DFT results

* H-covered Si(001)-(2×1) with unrebonded SB step edges, apart from the reacting sites, reaction C2H2(g) → C2H2* (addition to dangling bonds; one C atom bonds to each site) at two neighbouring atoms of a step's edge (bare Si and bare Si), A = 4.73 nm² per surface cell: RPBE//r2SCAN+rVV10 (remark: not checked against measurements; one of the step's bonds has already formed) adsorption energy before reaction, E(adsorbed) − E(separated) -0.32 eV
* a-SiO2 with 4.1 OH/nm², etch step (*O)SiF3 + HF(g) → *OH + SiF4(g) (HF breaking the last Si-O back bond; once the site has reacted with 1 HF), bonded neighbors of one Si in the initial state: F (1.56 Å), F (1.57 Å), F (1.57 Å), O (1.59 Å), lateral cell area 1.45 nm²: ωB97M-V//r2SCAN+rVV10 (remark: not checked against measurements; one patch of a glass that a learned potential made; one site of one small amorphous model; the surface is metastable, as it has a lower form) E_ads of the reactant prior to reaction (more negative = stronger binding) -0.68 eV, ΔE_r from isolated reactants to desorbed products 0.00 eV, E_rxn at the best site found, isolated reactants to isolated products -0.12 eV, energy of the adsorbed product state with respect to the separated reactants -0.37 eV, ΔE_des of the gaseous product 0.37 eV